Computed values

| Formula | Symmetry | System | Functional | Remark | Result |
|---|---|---|---|---|---|
| amorphous Ga-Zn-O with Ga:Zn = 1:5 | - | Zn atom (neighbours O at 1.91, 1.95 and 1.99 Å; H at 1.78 Å; nearest metal Zn at 2.88 Å; 1.78 Å from the defect) at an O vacancy holding one H (charge +1; as H on metal; the missing O was bonded to 4 Zn; nearest metals Zn at 1.6 Å, Zn at 2.0 Å, Zn at 2.1 Å, Zn at 2.9 Å and Zn at 3.5 Å) | LAK on r²SCAN geometries | such values missed their lab check; a learned potential made the glass | quadrupole coupling C_Q of ⁶⁷Zn -16.0 MHz; field-gradient asymmetry η 0.82 |
| sinoite (N2OSi2) | - | F-on-O substitution, N↑ − N↓ equivalent to 1 μB at q = 0 and 0 μB at q = -1, higher-lying local minimum at q = -1 | DD-r²SCAN | one charge is never the lowest (negative U); such values missed their lab check | vertical emission energy if radiative (electron capture at charge 0) 0.94 eV; vertical photoionization energy (electron release from charge -1) 3.92 eV; vertical emission energy if radiative (hole capture at charge -1) 4.12 eV; vertical photoionization energy (hole release from charge 0) 7.10 eV |
| GaSb | - | H interstitial, 1E20 defects/cc, defect charge -1, free-carrier scattering off | r²SCAN + T-matrix and Boltzmann transport | this method missed its lab check on dopants that give free carriers; the defect's scattering is probably a little low | lattice thermal conductivity at 300 K (free paths limited by boundaries to 20 nm) 3.51 W/(m K); lattice thermal conductivity at 300 K (free paths limited by boundaries to 100 nm) 6.67 W/(m K); lattice thermal conductivity at 300 K (free paths limited by boundaries to 1000 nm) 12.0 W/(m K) |
| third transition state (TS3) in the aqueous cleavage of the Si-Si bond of SiH2(SiH3)-SiH3, a cluster model of silicon, by OH⁻ | - | 6 further explicit waters, etchant at 1 mol/L, associative path; at this point: H transfer | B3LYP-D4/C-PCM | - | Si-Si distance (bond to the leaving group) 4.092 Å; magnitude of the imaginary frequency 934 cm-1 |
| the gas-phase protolysis Ta(NH2)2F3 + NH3 → Ta(NH2)3F2 + HF | - | - | PBE0-D3(BJ)//ωB97X-D3(BJ) | the same calculation in ωB97M-V missed its lab check on activation energies; the saddle lies below the separated products | activation enthalpy at 298 K (from separated reactants, singlet path) 48.8 kJ/mol |
| bare TiN(100) | - | S atom (bonded to 2 O, and to Ti of the surface) of intact adsorbed SO2, coverage 0.86 per nm² | r²SCAN+rVV10 | - | bond length S-O 1.60 Å; bond length S-Ti (to the surface) 2.59 Å; height above the adsorbate-free surface's top heavy atom 2.2 Å |
| hydroxylated bixbyite In2O3(111) with 3.4 bridging OH/nm² | - | reaction OH* + HCOOH → O2CH* + H2O (surface group's replacement), surface supercell of 1.78 nm² | r²SCAN+rVV10 | not checked against measurements | reaction energy (from the separated reactants to the separated products, at the best site found) -0.97 eV |
| MgO | - | defect pair of a Li-on-Mg substitution and a N-on-O substitution, charge +3, Cs symmetry, local vibrational mode: the 3rd highest of 3, shared by the defect's Li and N | r²SCAN | its lab check passed, but had no case like this | harmonic wavenumber 759 cm-1; harmonic wavenumber (¹⁵N in place of ¹⁴N at the defect's N) 754 cm-1; harmonic wavenumber (⁶Li in place of ⁷Li at the defect's Li) 802 cm-1 |
| SiH2Cl2 adsorbed on Si-terminated MnP-structured RhSi(011) (b < a < c) precovered with 10.1 F nm⁻² | - | A = 1.58 nm² | rev-vdW-DF2 | this method missed its lab check on clean surfaces; the surface itself rearranges; the layer rearranges into a lower form than its reference; the layer has a lower arrangement that the search missed; may include a further rebuilding of the surface | adsorption energy (negative if bound) -0.43 eV |
| alpha-quartz O2Si | P3221 | defect pair of an Al-on-Si substitution and a Sn-on-Si substitution, charge +1, spin 1, about C1 symmetry, nucleus: O with 1 Si at 1.68 Å and 1 Al at 1.79 Å, 2.76 Å from the atom with the most spin | HSE06 | HSE06, which gave the structure, may spread the hole too far | isotropic ¹⁷O hyperfine coupling a -21.6 MHz; axial ¹⁷O hyperfine coupling b (A∥ = a + 2b) -55.7 MHz; quadrupole coupling eQVzz/h of ¹⁷O -11.8 MHz; field-gradient asymmetry η 0.57; net spin on the atom (in its Voronoi cell) 0.727 electrons; net s spin on the atom (in its PAW sphere) 0.011 electrons |
| gas-phase ligand exchange Ni(dmap)2 + Si2H6 → NiH(dmap) + CH3N(CH3)CH2CH(CH3)OSiH2SiH3 | - | dmap: 1-dimethylamino-2-propoxide | r²SCAN-D4//ωB97X-D3(BJ) | not checked against measurements | transition-state enthalpy at 298 K (relative to the separated reactants, triplet path, step 1 of 2) 23.4 kJ/mol |
| bare AlN(10-10) | - | F atom (in C4F3; bonded to C; F-C 1.34 Å; one of 2 alike) of reacted hexafluorobutadiene (split into 3 × F (on Al) and C4F3 (on Al and N)), coverage 1.08 per nm² | r²SCAN on r²SCAN+rVV10 geometries | other products may be lower | Bader charge of F (ground state) -0.65 e; Bader charge of F (with the core hole, counting its charge) 0.06 e; adsorbate's gain of Bader electrons with the core hole (which overstates the charge transfer) 0.34; range of the initial-state F 1s shifts over the like atoms (highest less lowest) 0.17 eV |
| pristine (010) facet of Pnma NiSi (smallest lattice constant b) | - | N atom (bonded to 2 C and Sn, and to Ni of the surface; one of 2 alike) of intact adsorbed Sn(NMe2)4, adsorbate coverage of 0.44 per nm² | RPBE ΔSCF on r²SCAN+rVV10 geometries | its lab check passed, but had no case like this; the thin slab distorts; the surface is metastable, as it has a lower form; at best metastable, as a reacted form is lower | core-level N 1s binding energy (from the Fermi level, calibrated to one measured line) 397.36 eV |
| H atom adsorbed on Ir(211) at a CO precoverage of 9.1 nm⁻² | - | A = 1.09 nm² | rev-vdW-DF2 | - | net Bader charge on the adsorbate -0.10 e; work function change on adsorption -0.02 eV; highest harmonic wavenumber of the adsorbate 1406 cm-1 |
| B interstitial in a-Ta50N32O18 | - | geometry-optimized from the largest cavities, site average | r²SCAN | not checked against measurements; a learned potential made the glass; the glass settled further at some sites | solution energy (against bulk B) 0.16 eV |
| Ge4SSe3 | P-1 | Pt interstitial, ordered compound, μi set to the pure elements | HSE06 | a lower state may be missing; a hybrid suits this metal reservoir poorly; not checked against measurements | formation energy with Fermi level in mid gap 0.01 eV; most stable charge with Fermi level in mid gap 0.00 e; formation energy with Fermi level at valence band top (charge +2) -0.52 eV; formation energy with Fermi level at valence band top (charge 0) 0.01 eV |